Within r²SCAN+rVV10, cubic perovskite CaHfO3 [Pm-3m] is found to have a net magnetization of 0.00 μB per atom.
Ca2LaSi4 [Immm, orthorhombic] was studied in r²SCAN, where its net magnetization equals 0.00 μB per atom.
NbO4Ta [P2_1/c, monoclinic] was studied in HSE, where its net magnetization equals 0.00 μB per atom.
Within r²SCAN+U, F16Mn7 [C2/m, monoclinic] is found to have a net magnetization of 1.00 μB per atom.
Within r²SCAN, RuTa8 [I4/mmm, tetragonal] is found to have a net magnetization of 0.00 μB per atom.
Within r²SCAN, Mg2O3Sr [Immm, orthorhombic] is found to have a net magnetization of 0.00 μB per atom.
Hf8Zr2NiSb5 [I422] was studied in r²SCAN, where its net magnetization equals 0.00 μB per atom.
Within r²SCAN, TlPrS2 [R-3m] (remark: 4f moments left out) is found to have a net magnetization of 0.00 μB per atom.
MgO5Pb2 [Cmcm, orthorhombic] was studied in HSE, where its net magnetization equals 0.00 μB per atom.
Within r²SCAN+rVV10, HgS4Zn3 [P-43m, cubic] is found to have a net magnetization of 0.00 μB per atom.
Within r²SCAN+rVV10, Br2K4Se [I4_1/amd, tetragonal] is found to have a net magnetization of 0.00 μB per atom.
Zr3Zn [I4/mmm] was studied in GGA-PBEsol, where its net magnetization equals 0.00 μB per atom.
Within r²SCAN+rVV10, ZnPt(CN)4 [P42/mcm] is found to have a net magnetization of 0.00 μB per atom.
Within r²SCAN, Hf3Ni3Zn2 [P6_3/mcm, hexagonal] is found to have a net magnetization of 0.00 μB per atom.
Ag2MgTe2 [P-3m1, trigonal] was studied in r²SCAN+rVV10, where its net magnetization equals 0.00 μB per atom.
Within HSE06+D3, Hg2Te3Zn [Cc, monoclinic] is found to have a net magnetization of 0.00 μB per atom.
CrPSe4 [C2/m, monoclinic] was studied in r²SCAN+rVV10, where its net magnetization equals 0.00 μB per atom.
Within r²SCAN, NPTi3 [Cmcm, orthorhombic] is found to have a net magnetization of 0.00 μB per atom.
Au3InBi2 [R-3m] was studied in r²SCAN+rVV10, where its net magnetization equals 0.00 μB per atom.
O2Zr5 [C2/c, monoclinic] was studied in r²SCAN, where its net magnetization equals 0.00 μB per atom.
β-MoSi2 [P6_222, hexagonal] was studied in HSE, where its net magnetization equals 0.00 μB per atom.
In3S2Sb [Cmc2_1, orthorhombic] was studied in r²SCAN+rVV10, where its net magnetization equals 0.00 μB per atom.
Ba7MgO48Ta16 [Cm, monoclinic] was studied in B3LYP, where its net magnetization equals 0.00 μB per atom.
grossular (Al2Ca3O12Si3) was studied in HSE, where its net magnetization equals 0.00 μB per atom.
Ag8Al8MgO32Zn15 [I-4, tetragonal] was studied in r²SCANh, where its net magnetization equals 0.00 μB per atom.
Within r²SCAN, Cu8Mg3Zr [P3m1, trigonal] is found to have a net magnetization of 0.00 μB per atom.
AlCo3Mn2 [P-3m1, trigonal] was studied in r²SCAN (remark: the magnetic order is undecided), where its net magnetization equals 1.34 μB per atom.
Within r²SCAN, AlB4Ca [Cmmm, orthorhombic] is found to have a net magnetization of 0.00 μB per atom.
Ge2Pt5Rb [P4/mmm, tetragonal] was studied in r²SCAN (remark: the magnetic order is undecided), where its net magnetization equals 0.07 μB per atom.
double perovskite Ba2MnO6W [Fm-3m, cubic] was studied in HSE, where its net magnetization equals 0.00 μB per atom.
CaMg5Y2 [Cmmm, orthorhombic] was studied in r²SCAN, where its net magnetization equals 0.00 μB per atom.
La12O48ScY11 [Cm, monoclinic] was studied in r²SCAN, where its net magnetization equals 0.00 μB per atom.